Calculated properties

Formula & Space group & System & observed & Functional & Remark & Result \\
\hline
In$_3$Al$_2$GaN$_6$ & No. 157 & neutral In monovacancy (V$_{\mathrm{In}}$), 36-site supercell, all Δμ = 0 relative to the elemental phases & - & PBEsol & - & formation energy 6.14 eV \\
NiAs-type chromium antimonide & - & - & - & LDA & doubtful: a reported test of magnetic order or of stability may not show what is said of it & magnetic moment 1.39 μB/atom \\
HfTiBrCl$_7$ & No. 1 & - & - & PET-MAD-S 1.6+D3(BJ) (machine-learned potential) & - & formation energy -1.97 eV/atom \\
Na$_3$LiH$_4$ & No. 221 & - & - & r2SCAN+D3(BJ)-ATM & doubtful: the cell and its end members may not have kept one structure & energy of mixing from NaH and LiH in the Fm-3m structure 42.21 meV/atom \\
BaZnBO$_3$F & No. 174 & neutral F monovacancy (V$_{\mathrm{F}}$), 28-atom simulation cell & - & PBE+rVV10L+U & - & net spin moment of the cell 0.999 μB; largest spin moment on one atom 0.096 μB \\
ZrW3Te8 & Pm & - & - & rVV10 & - & volume 27.4 Å³/atom \\
Na4Ag4SeSTe2 & I4mm & neutral Se-on-Ag antisite, 24-atom cell, from the pure elements & - & AM05 & doubtful: it includes the strain energy of another functional's geometry & formation energy 1.16 eV \\
(010) NbSn$_2$ surface & No. 70 & slab thickness = 5.0 Å & - & PBE & - & density of states within about 0.2 eV of the Fermi level 0.724 states/eV per atom \\
InBi & P4/nmm & (100) surface, 14.9 Å film & - & PET-OMat-S (machine-learned potential) & - & surface energy 0.28 J/m2 \\
scandium diboride & - & (11$\bar{2}$0)-oriented film, roughly 11 Å in thickness, outermost Sc sites occupied by Al & - & PBE & - & work function 5.15 eV \\
Zr$_2$TaC$_2$N & No. 139 & neutral interstitial H atom (H$_{\mathrm{i}}$), 30-site supercell, all Δμ = 0 relative to the elemental phases & - & AM05 & doubtful: it includes the strain energy of another functional's geometry & formation energy 1.11 eV \\
Ba3GaN3 & P63/m & (0001) surface, 5.7 Å film & - & LAK & - & ionization potential 2.79 eV \\
(0001) α-aluminium oxide surface & - & slab thickness = 6.5 Å & Al2O3 (phase not stated): electron affinity = 1.92 eV & PBEsol & - & electron affinity 1.99 eV \\
TcO2 & P21/c & - & - & revPBE & - & volume 10.9 Å³/atom \\
Ga4P3As & Amm2 & neutral P interstitial, 32-atom cell & - & r2SCAN & - & largest shift of a host atom 0.782 Å \\
BN & P-6m2 & neutral B vacancy (site 1 of 2), 36-atom cell & - & optB88-vdW & doubtful: the moment doesn't fit the electron count, so bands are partly filled on this k-mesh & net spin moment of the cell 2.749 μB; largest spin moment on one atom 0.606 μB \\